Calculated properties

r2SCAN+SOC gives the (110) surface of W2Mo3 [I4/mmm] (4.4 Å film) a DOS near EF (about ±0.2 eV) of 0.936 states/eV per atom. r²SCAN predicts that the (10-10) surface of CaMgAu2 [R-3m, no. 166] (slab thickness = 9.4 Å) has a DOS near EF (about ±0.2 eV) of 0.387 states/eV per atom. DFT-LDA predicts that the (001) surface of NaRhF6 [Fm-3m, no. 225] (slab thickness = 12.5 Å) has a DOS near EF (about ±0.2 eV) of 0.942 states/eV per atom, a spin polarisation of the electronic states near the Fermi level of -99.92 % and a maximum spin magnetic moment on a single atom of 1.129 μB. HSE gives the (100) surface of LaRuCoB2 [I-4m2] (11.3 Å film) a DOS near EF (about ±0.2 eV) of 0.336 states/eV per atom. r²SCAN predicts that RhNi4Al5 [P4/mmm, no. 123] has a DOS near EF (about ±0.2 eV) of 0.374 states/eV per atom. SG4 gives the (001) surface of Nb2W [I4/mmm, no. 139] (slab thickness = 4.9 Å) (remark: doubtful) a DOS near EF (about ±0.2 eV) of 1.153 states/eV per atom. GGA-PBEsol predicts that Sc3Pd2 [P4/mmm, no. 123] has a DOS near EF (about ±0.2 eV) of 1.038 states/eV per atom, a GH of 40.24 GPa, a VRH-averaged elastic modulus E of 105.7 GPa, a second-order elastic constant C11 of 157.1 GPa, a second-order elastic constant C12 of 71.83 GPa and a second-order elastic constant C13 of 71.84 GPa. GGA-PBEsol predicts that the (100) surface of NbPd7 [I4/mmm, no. 139] (slab thickness = 5.9 Å) has a DOS near EF (about ±0.2 eV) of 0.907 states/eV per atom. DFT-LDA gives the (110) surface of YHfIr2 [P4/mmm] (9.1 Å film) a DOS near EF (about ±0.2 eV) of 0.629 states/eV per atom. r²SCAN predicts that a (100)-oriented slab of MoRu2Ni (film thickness ca. 8 Å, Miller–Bravais indices {11-20} in the underlying hexagonal lattice) has a DOS near EF (about ±0.2 eV) of 1.108 states/eV per atom. v2-sregTM gives the (100) surface of MgSc2Sn2 [P4/mbm, no. 127] (slab thickness = 7.4 Å) a DOS near EF (about ±0.2 eV) of 0.665 states/eV per atom. HSE predicts that a (100)-oriented slab of ScZrIn (film thickness ~8 Å) has a DOS near EF (about ±0.2 eV) of 0.690 states/eV per atom. r²SCAN predicts that the (110) surface of SnCdSe2 [P4/mmm, no. 123] (slab thickness = 11.6 Å) has a DOS near EF (about ±0.2 eV) of 0.164 states/eV per atom. r2SCAN+SOC predicts that the (001) surface of ZrTaSi [I4/mmm, no. 139] (slab thickness = 7.3 Å) (remark: doubtful) has a DOS near EF (about ±0.2 eV) of 0.550 states/eV per atom. optB88-vdW predicts that a free-standing 2D crystal of Ni5AsTe2 [I4/mmm, no. 139] (2L) has a DOS near EF (about ±0.2 eV) of 0.753 states/eV per atom. optPBE-vdW predicts that the (100) surface of MoCo3 [Pmmn, no. 59] (slab thickness = 8.0 Å) has a DOS near EF (about ±0.2 eV) of 1.196 states/eV per atom, a spin polarisation of the electronic states near the Fermi level of -31.39 % and a maximum spin magnetic moment on a single atom of 0.963 μB. HISS gives the (11-20) surface of LaScNi2Si2 [P-3m1, no. 164] (slab thickness = 8.2 Å) a DOS near EF (about ±0.2 eV) of 0.239 states/eV per atom. r²SCAN predicts that the (100) surface of ZrRuPdGa [I-4m2, no. 119] (slab thickness = 6.3 Å) has a DOS near EF (about ±0.2 eV) of 0.746 states/eV per atom. MS1 predicts that CrPd3Au [C2/c] (remark: not the ground state) has a DOS near EF (about ±0.2 eV) of 0.789 states/eV per atom, a spin polarisation of the electronic states near the Fermi level of 40.71 % and a maximum spin magnetic moment on a single atom of 3.369 μB. TM predicts that MgIr2Sn2 [P-3m1] has a DOS near EF (about ±0.2 eV) of 0.401 states/eV per atom. GGA-PBEsol gives the (100) surface of MgInAl [P4/nmm, no. 129] (slab thickness = 6.2 Å) (remark: doubtful) a DOS near EF (about ±0.2 eV) of 0.442 states/eV per atom. GGA-PBEsol gives a (100)-oriented slab of Ta4Ga2C (ca. 7 Å thick, in the ordered crystal's own setting, outermost Ta sites occupied by Nb) a DOS near EF (about ±0.2 eV) of 0.739 states/eV per atom. GGA-PBEsol predicts that Ta2Mo [C2/m, no. 12] has a DOS near EF (about ±0.2 eV) of 0.810 states/eV per atom. HSE predicts that PdCu5 [Cmmm, no. 65] has a DOS near EF (about ±0.2 eV) of 0.215 states/eV per atom. N12 predicts that the (100) surface of YZrBi [P4/nmm, no. 129] (slab thickness = 10.8 Å) has a DOS near EF (about ±0.2 eV) of 1.068 states/eV per atom. r²SCAN predicts that the (100) surface of SrMgAgSn2 [I-4m2, no. 119] (slab thickness = 11.5 Å) has a DOS near EF (about ±0.2 eV) of 0.295 states/eV per atom. r2SCAN+SOC gives the (110) surface of Nb2VAu [P4/mmm, no. 123] (slab thickness = 9.1 Å) a DOS near EF (about ±0.2 eV) of 0.921 states/eV per atom. HSE gives Ta2NbAl2 [P4/mbm, no. 127] a DOS near EF (about ±0.2 eV) of 0.249 states/eV per atom. HSE predicts that the (110) surface of In3Te [P4/mmm, no. 123] (slab thickness = 8.3 Å) (remark: doubtful) has a DOS near EF (about ±0.2 eV) of 0.244 states/eV per atom. HSE predicts that Ca3Pd2Au [P4/mmm] (remark: doubtful) has a DOS near EF (about ±0.2 eV) of 0.338 states/eV per atom. GGA-PBEsol predicts that Mn2Ga2Si [P-3m1, no. 164] has a DOS near EF (about ±0.2 eV) of 0.624 states/eV per atom, a spin polarisation of the electronic states near the Fermi level of 31.58 % and a maximum spin magnetic moment on a single atom of 1.772 μB. GGA-PBEsol gives the (110) surface of VNi2Al3 [P4/mmm, no. 123] (slab thickness = 7.8 Å) a DOS near EF (about ±0.2 eV) of 0.665 states/eV per atom.